zinc blende boron phosphide, at p = 2 GPa by PBE+D4 => calculated bandgap energy 1.30 eV [lab value: BP (zinc blende, F-43m) at ambient pressure: band gap 2.0 eV]
ordered Mg0.5Zn0.5O (P-6m2, hexagonal), uniaxial strain ∥ [1-100]: +1% by PET-OMat-S (machine-learned potential) => minimum optical phonon frequency ω_min at the Γ point (imaginary modes negative) 192.6 cm⁻¹
potassium selenide (Fm-3m, cubic), cell parameters taken from K2Te by r2SCAN => calculated lowest direct band-gap energy E_dir 2.158 eV
NaLi2Co3O6 (C2/m, monoclinic) by PET-OMAD-S (machine-learned potential) => bulk modulus B_0 154 GPa
titanium phosphide (P63/mmc, hexagonal) by PBEsol => (ρλ)_c 8.368 10⁻¹⁶ Ω m²
RhAl3 (Pm-3m, cubic) by PBEsol (remark: doubtful) => mean Fermi speed 5.992 10⁵ m/s
TiHfCP (P3m1) by revPBE => average DOS within approximately ±0.2 eV of the Fermi level 0.585 states/eV per atom, mean Fermi speed 2.923 10⁵ m/s
gallium phosphide by GW (G0W0@PBE) => calculated bandgap energy 1.99 eV [lab value: band gap 2.24 eV (p-type)]
Cu2O (Pn-3m), at 16 GPa by r2SCAN => m_e* 0.96 m₀ [lab value: Cu2O (cuprite, Pn-3m) at ambient pressure: electron mass 0.99 m_e (polaron mass, uncorrected)]
titanium orthosilicate (I-4m2, tetragonal) by WC (remark: doubtful) => orientationally averaged effective hole mass (harmonic average) 4.073 m₀
silicon carbide (P-6m2, hexagonal), under biaxial strain of -1% in the (0001) plane by GFN1-xTB (tight binding) (remark: doubtful: it relaxed to a cell whose proportions differ from the given one's by over 8%) => calculated lowest direct band-gap energy E_dir 2.381 eV [lab value: unstrained SiC (cubic, F-43m): smallest direct gap 6.0 eV (300 K)]
TiTaMoAl (P4mm, tetragonal) by PBEsol => formation energy -0.28 eV/atom